- Zn0.61Ga0.26W0.13Ox glass: r2SCAN (remark: a learned potential made the glass) static dielectric constant ε0 13.4
- SiGeOx glass (Si:Ge = 64:36): r2SCAN (remark: a learned potential made the glass) static dielectric constant ε0 4.39
- Co0.4Ni0.33B0.27 glass: r2SCAN (remark: a learned potential made the glass) ρ 8.139 g/cm3, mean coordination number (MCN) 11.8, average bond length 2.351 angstrom, ΔE_form -0.0217 eV/atom
- amorphous B66P19Al15 oxide: r2SCAN (remark: a learned potential made the glass) static dielectric constant ε0 3.93
- amorphous Ge47Se53: r2SCAN (remark: a learned potential made the glass) static dielectric constant ε0 20.2
- aluminum silicon oxynitride glass (Al0.56Si0.44O1.067N0.436): r2SCAN+rVV10 (remark: a learned potential made the glass) ρ 2.952 g/cm3, Young's modulus E 159 GPa, average cation coordination number 4.18, average bond length 1.764 angstrom, ΔE_form -2.48 eV/atom
- amorphous Ge45Se39Te16: r2SCAN (remark: a learned potential made the glass) static dielectric constant ε0 21.8